Computed values

1. InGaZnO4 quenched into the amorphous state at 3 K ps⁻¹, H on metal at interstitial H (charge -1): HSE06 on r2SCAN geometries (remark: such values missed their lab check, which had only other elements; a learned potential made the glass; most sites include a lasting rearrangement of the glass; most sites probably have a lower form) arithmetic mean of the ²H C_Q magnitudes at 28 sites 0.055 MHz, lowest absolute value of C_Q(²H) across 28 sites 0.029 MHz, ²H C_Q magnitude (max. of 28 sites) 0.081 MHz, SD (1σ) of abs(C_Q) for ²H over 28 sites 0.016 MHz, size of the quadrupole coupling C_Q of ²H (mean over the 6 sites where it's bonded to 1 Ga and 1 Zn) 0.066 MHz, size of the quadrupole coupling C_Q of ²H (mean over the 3 sites where it's bonded to 1 In and 1 Ga) 0.059 MHz
2. polar orthorhombic (Pca21) HfO2 with Mg on 3.12% of the cation sites and compensating vacancies on 1.56% of the O sites, zero stress, single Hf31MgO63 SQS cell, homogeneous polarization switching with polar and spacer layers interchanged: DFT (LDA) (remark: not checked against measurements; another path to the same state is lower) ferroelectric switching barrier 139.9 meV per formula unit
3. a-InGaZnO (In:Ga:Zn = 2:1:2), nearest metal to an H on metal at an O vacancy holding one H (charge -1; with two electrons trapped on metals): HSE06 ΔSCF on r2SCAN geometries (remark: not checked against measurements; a learned potential made the glass; without the cell's charged background, about 0.2 eV higher per unit of positive charge; most sites may ionize in a larger cell; some sites aren't minima in HSE06; some sites include a lasting rearrangement of the glass; most sites are probably less stable than at charge +1) In 3d binding energy minus its mean value in the defect-free film (averaged over 5 In sites) -0.11 eV, In 3d BE shift vs. the defect-free film's In mean (lowest of 5 In sites) -0.28 eV, In 3d BE shift vs. the defect-free film's In mean (highest of 5 sites occupied by In) 0.20 eV
4. tetragonal (P42/nmc) HfO2 with Sn on 6.25% of the cation sites, clamped to the polar phase's (001) plane at -2% biaxial strain, in its own lowest orientation, one quasi-random Hf30Sn2O64 cell: r2SCAN+rVV10 (remark: the tetragonal cell is distorted, and is tetragonal only on average) volume per cation site 33.07 Å^3, average in-plane stress (positive = tensile, negative = compressive) -5.1 GPa
5. gaseous [Ga(OMe)]2: PBE0-D3(BJ) shortest center-to-ligand Ga-O distance 2.012 angstrom, longest gallium-oxygen distance from centre to ligand 2.016 angstrom, intrinsic atomic orbital partial charge on the central gallium 0.40 e, Q_Bader of the central Ga 0.72 e, central atom–central atom distance 3.200 angstrom
6. bare Cu(111) surface, reaction Ru(tmm)(CO)3 → Ru(tmm)(CO)2* + CO* (Ru(tmm)(CO)3 = tricarbonyl(trimethylenemethane)ruthenium) at a full inhibitor layer of trichloro(propyl)silane (bound by Si(nPr)Cl3 → SiC3H7Cl2* + Cl*; 2.0 per nm²), less one molecule per cell,, slab cell with a surface area of 1.48 nm²: optB88-vdW//r2SCAN+rVV10 (remark: not checked against measurements; a higher saddle may lie on the way; the inhibitors move aside, over an unknown barrier) transition-state energy referenced to the reactants at infinite separation -0.19 eV, activation energy from the adsorbed state 0.44 eV, transition-state energy difference between the inhibited and uninhibited surfaces (inhibited − uninhibited, each at its best site) -0.15 eV
7. a-InGaZnO (In:Ga:Zn = 2:1:1), In atom (bonded to 5 O; 3.48 Å from the defect) at interstitial H (charge +1; as a hydroxyl; nearest metals Ga at 2.5 Å, In at 2.6 Å, In at 2.6 Å, Zn at 2.8 Å and In at 2.9 Å): LAK on r2SCAN geometries (remark: such values missed their lab check, which had only other elements; a learned potential made the glass; the sign means little, as η is near 1) ¹¹⁵In quadrupole coupling C_Q (eQV_zz/h) -314 MHz
8. substitutional Al_Hf in the Ti3AlC(001)-electrode/a-HfO2/Ti3AlC(001)-electrode stack, 2.9 Å from the outermost atomic plane of the electrode at interface 1, coordinated by 1 Al and 5 O, 7.2×10¹³ cm⁻²: DFT (r2SCAN) (remark: one site in one model) ΔN_Bader of the electrode due to the defect (positive for electrons gained) -0.66, closest-neighbor bond length of the Al atom, to O 1.74 angstrom, Bader partial charge of Al 2.58 e
9. NH2/NH-terminated amorphous Si3N4 (4.3 NH2/nm², 4.3 NH/nm²), reaction N-H* + MoO2Cl2 → N-MoO2Cl* + HCl at a full inhibitor layer of 1,2,4-triazole (bound by triazole + NH2* → C2H2N3* + NH3; 3.4 per nm²), less one molecule per cell,, slab cell with a surface area of 1.16 nm²: ωB97M-V//r2SCAN+rVV10 (remark: not checked against measurements; its edge-sharing tetrahedra may be unusually reactive; one patch of a glass that a learned potential made; the slab has a lower form) transition-state energy referenced to the reactants at infinite separation 0.44 eV, activation energy from the adsorbed state 2.02 eV, adsorbed-product state energy with respect to the isolated reactants 0.19 eV, reaction energy including product desorption, relative to the separated reactants 0.48 eV
10. scission of SiH2I2* into SiH2I* and I* on the (100) face of the δ phase of Ni2Si terminated by Ni (axes b < a < c): RPBE//rev-vdW-DF2 (remark: an adsorbate has partly split; it probably has a faster way to split) transition-state energy relative to the adsorbed reactant 0.26 eV
11. bare Mo(110) surface, full inhibitor layer of (dimethylamino)dimethyl(octyl)silane (bound by SiMe2(nOct)(NMe2) → SiC12H28N* + ½ H2), grafting density 2.6 molecules/nm², 1.54 nm² simulation cell: r2SCAN+rVV10 workfunction 2.56 eV
12. the gas-phase dissociation Al(tBu)Cl2 → Al(tBu)Cl + Cl: r2SCAN-D4//ωB97X-D3(BJ) (remark: not checked against measurements) bond strength (BDE, 0 K) 4.96 eV
13. cubic GaSb, titanium at the gallium position (Ti_Ga): hybrid DFT (HSE06) (remark: an unsure finite-size correction; this method missed its lab check on levels) zero-phonon line for hole capture in charge state -1 0.52 eV
14. loss of one Cl atom from adsorbed TaCl4 to the surface, forming TaCl3* and Cl*, on Al-terminated Al3Ta(110): rev-vdW-DF2 Ta-Cl bond length in the transition state (breaking bond) 3.36 angstrom, TS imaginary mode frequency with a frozen slab (absolute value) 84 cm-1, net QTAIM charge on the adsorbate in the transition state -2.06 e, zero-point energy correction to the forward activation energy -0.02 eV
15. gas-phase oxidative addition Ru(cymene) + SiH4 → RuH(cymene)(SiH3), cymene: p-cymene: ωB97X-D3(BJ) net atomic charge of Ru in the product from Hirshfeld population analysis 0.12 e
16. ZrSiO4 [I41/amd, #141], zirconium vacancy (V_Zr), charge -3, spin 1/2, about Cs symmetry, nucleus: Zr with 8 O at 1.97 to 2.38 Å, 2.37 Å from the atom with the most spin: DD-PBE0 on HSE06 geometries (remark: this charge is never the stable one; the state is in doubt; the isotropic part lacks core polarization) b(⁹¹Zr) (axial hf coupling, A∥ = a + 2b) 0.35 MHz
17. monoclinic Ga2O3, hydrogen interstitial complexed with carbon at the oxygen position (H_i–C_O), charge 0, spin 1/2, on the O site with 3 Ga at a mean 1.91 Å, about Cs symmetry, nucleus: Ga with 4 O at 1.83 to 1.87 Å, 3.51 Å from the atom with the most spin, mean of 2 alike: DD-PBE0 on HSE06 geometries (remark: this charge is never the stable one; the sign means little, as η is near 1) ⁶⁹Ga nuclear quadrupole coupling eQV_zz/h 13.6 MHz
18. hydroxylated anatase TiO2(001), with 4.7 terminal OH per nm², after adsorbing 4.7 HCl per nm², 1.28 nm² cell: r2SCAN+rVV10 broken backbonds per supercell 0.0
19. one Sb atom on suspended single-layer 1H-MoSe2 with two adjacent Se2 double vacancies, each an empty column: HSE06+rVV10 on r2SCAN+rVV10 geometries (remark: the same calculation in r2SCAN+rVV10 missed its lab check) binding energy at the most stable site, relative to the free atom (positive = bound) 3.78 eV, transition-state energy relative to the isolated atom, for passage through the sheet -2.89 eV, lowest-energy-site energy with respect to an adatom on the pristine monolayer -3.44 eV, ΔE_TS for passing through the sheet (ref. adatom on pristine sheet) -2.54 eV
20. interstitial F in amorphous In-Ga-Zn oxide (In:Ga:Zn = 1:3:6), mean over sites, Fermi level at the conduction band minimum, against ½F2: hybrid DFT (HSE06) (remark: a learned potential made the glass; not checked against measurements) formation energy at charge -1 -3.43 eV
21. the second transition state in the aqueous cleavage of the Zr-O bond of Zr(OH)3-OSi(OH)3 (a cluster model of a silicate of Zr) by H3PO4, 3 further explicit waters, etchant at 1 mol/L, a path on which the metal first binds the new group; at this point: 2 H transfers: ωB97M-V/SMD//B3LYP-D4 Wiberg bond order between the central Zr and the leaving O 0.38, charge of the central Zr in Knizia's intrinsic atomic orbital scheme 1.73 e, IAO charge on the leaving O -0.93 e
22. SiHF(a) → SiH(a) + F(a) on the Ru(0001) facet: harmonic transition-state theory on r2SCAN+rVV10//rev-vdW-DF2 (remark: the same calculation in rev-vdW-DF2 missed its lab check on barriers; the barrier may be far too high, as the path may not begin at the reactant's lowest pose) lg(k_rev/s⁻¹) at 300 °C, site-normalised, unit coverages 9.0
23. organosilicate glass (SiCOH) with CH2 as a quarter of its bridges (modelled as Si32C16O48H32), one triplet O2 molecule, at one cell's bottleneck, centred 1.78 Å from the nearest atom of the undisturbed glass, closest contact O to H 2.22 Å: transition-state theory on r2SCAN+rVV10 (remark: not checked against measurements; the glass is a bond-switching model; the search can miss sites where the gas takes an electron or reacts; uncertain by an order of magnitude or more; a real film may be far more permeable) log10(P in mol/m/s/Pa) for the given cell, dilute-gas regime, 25 °C -15.9, log10(P in mol/m/s/Pa) for the given cell, dilute-gas regime, 200 °C -15.4, log10(P in mol/m/s/Pa) for the given cell, dilute-gas regime, 400 °C -15.1
24. bare Si(100) p(2×2) surface with tilted dimers, F atom (bonded to C; one of 6 alike) of intact adsorbed hexafluorobutadiene, surface concentration Γ = 0.85 nm⁻²: r2SCAN+rVV10 bond length d(F-C) 1.36 angstrom, vertical distance above the highest heavy atom of the adsorbate-free surface 2.4 angstrom